Q: What does phonons alone in r²SCAN, at 300 K give for Zr6NiTe2 (#189)?
A: The electron MFP at 300 K from r²SCAN is 5.8 nm.

Q: What does phonons alone in r²SCAN, at 300 K give for NaCo2P2 (#139)?
A: The electron MFP at 300 K from r²SCAN is 9.6 nm.

Q: What does phonons alone in r²SCAN, at 300 K give for Ta4C3 (#160)?
A: The electron MFP at 300 K from r²SCAN is 8.8 nm.

Task: estimate the phonons alone in r²SCAN, at 300 K result for ScAsTe (#129).
Answer: electron MFP at 300 K from r²SCAN 4.3 nm